DFT results

When the gas-phase dissociative ionization e⁻ + Sc(NH2)(NEtMe)2 → Sc(NEtMe)2⁺ (rearranged) + NH2 + 2 e⁻ is calculated with B2GP-PLYP-D3(BJ)//ωB97X-D3(BJ) (remark: not checked against measurements), the 0 K thermochemical threshold energy is 9.12 eV. We ran HSE06 on a C-for-Si substitution (C<sub>Si</sub>) in beta-silicon nitride (total magnetic moment 0 μB for q = 0 and 1 μB for q = -1) (remark: one charge is never the lowest (negative U); from an extrapolated curve; such values missed their lab check) and found that its Franck–Condon energy E<sub>FC</sub> in final charge state -1, from the ground-state geometry of initial charge state 0 is 2.21 eV and its Huang–Rhys S of the final charge state -1 after a vertical transition at the geometry of charge state 0 is 50. When NbSi2 (P6222) (C40 structure, in shear on (0001) along [-12-10], other stresses relaxed) is calculated with r2SCAN, the length of the most stretched Si–Si bond at 0% shear strain is 2.557 Å, the length of the most stretched Si–Si bond at 1.4% shear strain is 2.568 Å, the length of the most stretched Si–Si bond at 3.5% shear strain is 2.584 Å, the length of the most stretched Si–Si bond at 7% shear strain is 2.616 Å, the length of the most stretched Si–Si bond at 10.5% shear strain is 2.655 Å and the length of the most stretched Si–Si bond at 14% shear strain is 2.703 Å. When Hf on Al's site next to Ti on Al's site in wurtzite AlN (P63mc) (charge -1, spin 3/2, about C1 symmetry, nucleus: Hf with 4 N at 2.02 to 2.15 Å, part of the defect, 2.75 Å from the atom with the most spin) is calculated with PBEsol on HSE06 geometries (remark: hardly checked against measurements for such a metal; the ground state is unsure; the orbital term is left out, and may be large; the isotropic part lacks core polarization), the isotropic hyperfine coupling constant of ¹⁷⁷Hf is 45.7 MHz and the ¹⁷⁷Hf anisotropic hyperfine parameter b (A∥ = a + 2b) is 8.92 MHz. We ran optB88-vdW//rev-vdW-DF2 on Ru(dmpd)2 adsorbed on Ru(0001) precovered with 7.5 CO per nm² (1.59 nm² cell, dmpd: 2,4-dimethylpentadienyl) (remark: the same calculation in rev-vdW-DF2 missed its lab check on clean surfaces) and found that its adsorption energy E<sub>ads</sub> (negative = bound) is -1.41 eV and its change in adsorbate binding energy from the clean surface (positive = weakened, negative = strengthened) is 0.01 eV. We ran DD-RSH-CAM on interstitial Mn in MgZn7Se8 (F-43m) (an ordered alloy) (remark: a lower state may be missing; a further charge may be stable; this method missed its lab check) and found that its maximum stable charge state, q<sub>max</sub> is 2 e and its lowest value of q among the stable charge states is 0.00 e. When a Zn atom (bonded to 4 O; 2.95 Å from the defect) at an O vacancy (charge 0; the missing O was bonded to 2 Ga and 1 Zn; nearest metals Ga at 1.6 Å, Zn at 1.7 Å, Ga at 2.8 Å, Zn at 3.0 Å and Ga at 3.2 Å) in amorphous Ga-Zn-O with Ga:Zn = 1:1 is calculated with LAK on r2SCAN geometries (remark: such values missed their lab check; a learned potential made the glass), the nuclear quadrupole coupling constant C_Q of ⁶⁷Zn is 14.5 MHz. We ran LDA on r2SCAN+rVV10 geometries on a shorted capacitor of wurtzite Zn0.67Mg0.33O (0001) between Al-ended RhAl(001) electrodes (8 cation planes thick, ordered alloy with zigzag chains of the rarer cation, CsCl-type RhAl strained to fit the film, single domain) (remark: the same calculation in HSE06 missed its lab check; the electrode is strained by up to 5.8%; an interface reacted; a band edge is near the Fermi level in r2SCAN+rVV10, so carriers may spill into the film) and found that its conduction-band offset from the electrode Fermi level (P away from the interface) is -0.90 eV, its electron Schottky barrier height with polarization pointing toward the interface is -0.38 eV, its hole injection barrier at the electrode from which the polarization points away is 2.55 eV and its hole barrier height for polarization directed toward the interface is 2.03 eV. When the reaction 7 Al(C2H5)3(g) + [NiCl2]2(g) → Ni2Al3(s) + 4 Al(C2H5)2Cl(g) + 13 C2H4(g) + 13/2 H2(g) is calculated with rev-vdW-DF2 (remark: this method missed its lab check, putting depositions too far uphill), the ΔE<sub>el</sub> for the reaction is 1.78 eV, the Gibbs free energy of reaction at 200 °C and 1 bar partial pressure of each gas is -9.09 eV, the Gibbs free energy of reaction at 300 °C and 1 bar partial pressure of each gas is -10.98 eV and the Gibbs free energy of reaction at 400 °C and 1 bar partial pressure of each gas is -12.86 eV. When a C atom (in C4F4; bonded to 2 F and C, and to O of the surface) of reacted hexafluorobutadiene (split into C4F4 (on Hf and O) and 2 × F (on Hf)) on bare m-HfO<sub>2</sub>(001) surface (coverage = 0.95/nm2) is calculated with HSE06 ΔSCF on r2SCAN+rVV10 geometries (remark: its lab check passed, but had no case like this; the surface is metastable, as it has a lower form; other products may be lower; less sure, as electrons probably drifted into a level that the hole pulls down), the C 1s core-level binding energy (CLBE, from the surface's pre-adsorption vacuum level, aligned to one measured peak) is 296.92 eV. When the Br interstitial (Br<sub>i</sub>) in titanium disilicide (Cmcm, #63) (energetically most favorable site, Br dislodges Si and takes its place, 6 Ti and 7 Si around Br, host Si moved off regular sites) is calculated with r2SCAN, the smallest ħω of the three localized Br modes in a rigid host lattice is 16 meV, the energy quantum of the second-highest of the three localised bromine vibrations with the host held fixed is 20 meV and the highest vibrational mode energy ħω of Br (host atoms fixed) is 21 meV. When interstitial W in orthorhombic Sb2Se3 (Pnma) is calculated with r2SCAN+rVV10 with HSE06 band edges (remark: a lower state may be missing; spin-orbit coupling matters here, and is left out; less sure for a partly filled d or f shell), the acceptor ionization energy (0/−1) is 1.02 eV and the (0/−1) level's depth below the conduction band minimum is 0.39 eV.